Calculated properties

r2SCAN predicts that Hf-substituted In$_{2}$O$_{3}$ (Ia-3, 6.25% of the In sublattice, dopant concentration 1.9×10²¹ cm⁻³) (dopants: neutral and periodic, site neighbors: 6 O, lattice: undoped r2SCAN, site symmetry: 2, SOC: off) (remark: not checked against measurements; another form is close in energy, and other methods may prefer it) has an E$_{F}$ − E$_{C}$ (rigid-band approximation, undoped host at the same electron concentration) of 1.691 eV and an electronic density of states at E$_{F}$ from the undoped band structure, rigidly filled with the same number of conduction electrons of 2.4e+21 per eV per cm³.